Crystal & Space group & Theory & Result \\
\hline
triclinic C$_9$H$_9$N$_3$O$_2$S$_2$ & P-1 & r²SCAN+rVV10 & number of 2p electrons per nitrogen atom in filled states 3.4; occupied N 2p band center relative to the valence band maximum -4.55 eV; number of 3p electrons per sulfur atom in filled states 2.6; occupied S 3p band center relative to the valence band maximum -4.57 eV \\
rhombohedral TlAgB$_2$Br$_8$ & R-3 & r²SCAN+rVV10 & number of 4p electrons per bromine atom in filled states 5.2; occupied Br 4p band center relative to the valence band maximum -2.15 eV \\
tetragonal RbZn$_4$As$_2$P & P4/mmm & r2SCAN meta-GGA & number of 4p electrons per arsenic atom in filled states 4.6; occupied As 4p band center relative to the valence band maximum -2.44 eV; number of 3p electrons per phosphorus atom in filled states 4.8; occupied P 3p band center relative to the valence band maximum -3.62 eV \\
hexagonal Zr$_3$NiIrPtAl$_3$ & P-6 & r2SCAN meta-GGA & number of 4d electrons per zirconium atom in filled states 3.0; E$_F$-referenced center of mass of the occupied Zr 4d partial DOS -2.70 eV; number of 3d electrons per nickel atom in filled states 8.9; E$_F$-referenced center of mass of the occupied Ni 3d partial DOS -2.28 eV; number of 5d electrons per iridium atom in filled states 8.0; E$_F$-referenced center of mass of the occupied Ir 5d partial DOS -3.36 eV \\
hexagonal PmZn$_3$P$_3$ & P6$_3$/mmc & r2SCAN meta-GGA & number of 5d electrons per promethium atom in filled states 2.1; number of 3d electrons per zinc atom in filled states 10; occupied Zn 3d band center relative to the valence band maximum -7.46 eV; number of 3p electrons per phosphorus atom in filled states 4.5; occupied P 3p band center relative to the valence band maximum -3.08 eV \\
tetragonal Rh$_5$IrZn$_4$ & P4/mmm & r2SCAN meta-GGA & number of 4d electrons per rhodium atom in filled states 8.6; E$_F$-referenced center of mass of the occupied Rh 4d partial DOS -2.34 eV; number of 5d electrons per iridium atom in filled states 7.8; E$_F$-referenced center of mass of the occupied Ir 5d partial DOS -3.45 eV; number of 3d electrons per zinc atom in filled states 10; E$_F$-referenced center of mass of the occupied Zn 3d partial DOS -6.92 eV \\
triclinic C$_{20}$H$_{18}$CoN$_6$O$_{10}$ & P-1 & r²SCAN+rVV10 & number of 3d electrons per cobalt atom in filled states 7.2; occupied Co 3d band center relative to the valence band maximum -1.85 eV; number of 2p electrons per carbon atom in filled states 2.4; occupied C 2p band center relative to the valence band maximum -6.05 eV; number of 2p electrons per oxygen atom in filled states 4.7; occupied O 2p band center relative to the valence band maximum -5.10 eV \\
tetragonal CeCrZrO$_6$ & P4$_2$nm & r²SCAN+U & number of 4d electrons per zirconium atom in filled states 1.7; occupied Zr 4d band center relative to the valence band maximum -3.35 eV; number of 2p electrons per oxygen atom in filled states 4.8; occupied O 2p band center relative to the valence band maximum -2.50 eV \\
monoclinic Cs$_2$H$_2$P$_2$O$_7$ & C2/c & r2SCAN meta-GGA & number of 2p electrons per oxygen atom in filled states 5.0; occupied O 2p band center relative to the valence band maximum -2.55 eV \\
cubic HfZrMoPt & F-43m & r2SCAN meta-GGA & number of 5d electrons per platinum atom in filled states 8.8; E$_F$-referenced center of mass of the occupied Pt 5d partial DOS -4.47 eV \\
tetragonal NbMoRu & P4/nmm & r2SCAN meta-GGA & number of 4d electrons per niobium atom in filled states 4.0; E$_F$-referenced center of mass of the occupied Nb 4d partial DOS -3.01 eV; number of 4d electrons per molybdenum atom in filled states 5.2; E$_F$-referenced center of mass of the occupied Mo 4d partial DOS -2.64 eV; number of 4d electrons per ruthenium atom in filled states 7.3; E$_F$-referenced center of mass of the occupied Ru 4d partial DOS -2.87 eV \\
TiNiCuZn & F-43m & r2SCAN meta-GGA & number of 3d electrons per titanium atom in filled states 3.1; E$_F$-referenced center of mass of the occupied Ti 3d partial DOS -2.11 eV; number of 3d electrons per nickel atom in filled states 8.9; E$_F$-referenced center of mass of the occupied Ni 3d partial DOS -2.06 eV; number of 3d electrons per copper atom in filled states 9.7; E$_F$-referenced center of mass of the occupied Cu 3d partial DOS -3.62 eV \\
monoclinic Ba$_2$HgBiP & P2$_1$/m & r²SCAN+rVV10 & number of 5p electrons per barium atom in filled states 6.0; occupied Ba 5p band center relative to the valence band maximum -13.80 eV; number of 5d electrons per mercury atom in filled states 9.9; occupied Hg 5d band center relative to the valence band maximum -7.70 eV; number of 6s electrons per bismuth atom in filled states 1.9; occupied Bi 6s band center relative to the valence band maximum -10.76 eV \\
Sr2CoMoO6 & P-1 & r²SCAN+U & number of 3d electrons per cobalt atom in filled states 7.1; occupied Co 3d band center relative to the valence band maximum -2.63 eV; number of 4d electrons per molybdenum atom in filled states 3.3; occupied Mo 4d band center relative to the valence band maximum -5.01 eV; number of 2p electrons per oxygen atom in filled states 5.1; occupied O 2p band center relative to the valence band maximum -2.96 eV \\
C13H11BrO5 & P-1 & r²SCAN+rVV10 & number of 4p electrons per bromine atom in filled states 5.0; occupied Br 4p band center relative to the valence band maximum -2.31 eV \\
MnNbTe5 & P21/m & r²SCAN+rVV10 & number of 5p electrons per tellurium atom in filled states 4.2; E$_F$-referenced center of mass of the occupied Te 5p partial DOS -3.26 eV \\